1. elementary step CH$_3$* → CH$_2$* + H* on the Si-terminated (011) surface of PtSi (axes b < a < c): harmonic transition-state theory on optB88-vdW//rev-vdW-DF2 (remark: the same calculation in rev-vdW-DF2 missed its lab check on barriers) log10(k$_f$/s⁻¹) at 200 °C -7.2, log10(k$_f$/s⁻¹) at 300 °C -3.8, log10(k$_f$/s⁻¹) at 400 °C -1.4, base-10 logarithm of the per-site reverse rate constant in s⁻¹ at 300 °C and unit coverages 4.0
2. amorphous InGaZnO_x (In/Ga/Zn molar ratio 3/1/1), O atom (bonded to 3 In; to 4 In without the defect; 3.29 Å from the defect) at an O vacancy holding one H (charge +1; as H on metal; the missing O was bonded to 3 In and 1 Ga; nearest metals Ga at 1.7 Å, In at 2.3 Å, In at 2.6 Å, In at 2.7 Å and In at 3.3 Å): LAK on r²SCAN geometries (remark: such values missed their lab check; a learned potential made the glass; the sign means little, as η is near 1) ¹⁷O quadrupole coupling C_Q (eQV_zz/h) -4.28 MHz
3. amorphous HfO2 with 6.7 OH per nm², reaction O-H* + HfCp(NMe2)3 → O-Hf(C5H5)(NMe2)2* + HNMe2 (HfCp(NMe2)3 = (cyclopentadienyl)tris(dimethylamido)hafnium) at a full inhibitor layer of 3-hexyne (bound by hexyne + H* → C6H11*; 2.5 per nm²), 1.19 nm² cell: HSE06-D3(BJ)//r²SCAN+rVV10 (remark: not checked against measurements; a surface atom is drawn up, over an unknown barrier; one patch of a glass that a learned potential made) E(adsorbed products) − E(separated reactants) 0.71 eV, reaction energy from the separated reactants to the separated products 0.16 eV
4. Ti-site co-substituted SrTiO$_3$ perovskite (1 Ga + 1 Ta, 8-f.u. cell), lowest arrangement found, stress-free, space group R-3, pseudocubic axes a ≤ b ≤ c, single domain at 0 K and fixed strain: DFT-LDA (remark: the same calculation in r2SCAN+rVV10 missed its lab check; functionals disagree on whether it's polar; omits the quantum motion that keeps real SrTiO3 non-polar) dielectric constant along c between fields of ±1 MV/cm 150, c-axis induced polarization at E = 1 MV/cm 13.19 μC/cm², stored energy density at 1 MV/cm along the c axis 4.48 J/cm³
5. the gas-phase reaction BH2(NH2) → BH + NH3: ωB97M-V//PBE0-D3(BJ) (remark: not checked against measurements) reaction enthalpy at 298 K 492.9 kJ/mol, Δ$_r$G (298 K, 1 bar) 452 kJ/mol, Δ$_r$G (500 K, 1 bar) 424 kJ/mol, Δ$_r$G (700 K, 1 bar) 396 kJ/mol
6. borosilicate glass with four B to 15 Si (modelled as Si30B8O72), reaction Si-O + HF → Si-F + H-O of one molecule with one Si-O bond, at one 1.63 Å bond picked as typical, with the attacked Si bonded to 4 O, and the leaving O to 2 Si at an angle of 124° to the bond, before the molecule comes: r²SCAN+rVV10 (remark: the glass is a bond-switching model) net Bader charge of the silicon atom under attack 3.25 e, net Bader charge on the departing O -1.63 e
7. decomposition of surface-bound CH$_3$CCHC to surface-bound CH$_2$CCHC and hydrogen adatom on Ru(10$\bar{1}$1): rev-vdW-DF2 (remark: this method missed its lab check) energy barrier for the surface reaction from the adsorbed initial state 0.42 eV
8. amorphous In-Zn-O with In:Zn = 1:5, Zn atom (bonded to 4 O at 1.88 to 2.12 Å), no defects, quench #1: DFT (r2SCAN) (remark: such values missed their lab check; a learned potential made the glass) ⁶⁷Zn NQCC (C_Q) 30.2 MHz, electric field gradient asymmetry parameter 0.47